Simulation summary

monoclinic In₂Ga₄As₅Sb in Pm, #6, Sn_Ga (site 1 of 4), 1 out of 8 by r²SCAN (remark: doubtful) -> substitutional energy 1.02 eV
Hf5IrGa2 in Fmmm, neutral Hf vacancy (6-fold site), 32-atom cell by HISS -> DOS near E_F (about ±0.4 eV) 0.634 states/eV per atom
orthorhombic Ti₄Ni₂P₃ in Amm2, #38, (010) surface plane, 5.4 Å thick film by r²SCAN -> vacuum work function 3.70 eV
trigonal Hf₆CN₂ in P-31m, #162, neutral Hᵢ, periodic cell with 27 atoms by GGA-PBEsol -> DOS near E_F (about ±0.4 eV) 0.652 states/eV per atom
orthorhombic NbCuSn in Pnma, #62, (010) surface plane, 5.8 Å thick film by HSE -> DOS near E_F (about ±0.2 eV) 0.366 states/eV per atom
Zr2Sc16As6P9S3 in P1, close pair by r²SCAN -> a-axis lattice constant 8.461 Å, lattice parameter b 10.01 Å, c lattice constant 10.01 Å, shortest Zr–Zr distance 3.626 Å
Li3TaNb2Co3Al3 in Cc by r²SCAN -> incompressibility 138 GPa
orthorhombic SiSe₂, Pt_Si, 1 out of 12 by HSE06+D3(BJ) -> calculated largest energy gap near the Fermi level 1.527 eV, calculated energy gap between occupied and unoccupied states 1.527 eV [measured: undoped SiSe2 (phase not stated): band gap 2.4 eV]
KRhSe2 in R-3m, (11-20) surface, 3.9 Å film by HSE (remark: doubtful: it includes the strain energy of another functional's geometry) -> surface energy σ 0.59 J m⁻²
trigonal Cd₄HgZn₃Se₈ in P3m1, #156, neutral V_Cd (site 4 of 4), periodic cell with 48 atoms by r²SCAN (remark: doubtful) -> total magnetization of the cell 0.222 Bohr magnetons, maximum local spin moment 0.051 Bohr magnetons
rhombohedral VB₃ in R-3m, #166, neutral Bᵢ, periodic cell with 32 atoms by HSE -> DOS near E_F (about ±0.4 eV) 0.167 states/eV per atom
orthorhombic La₅CoAu₂ in Pbam, #55, (100) surface plane, 9.0 Å thick film by vdW-DF-cx -> vacuum work function 1.69 eV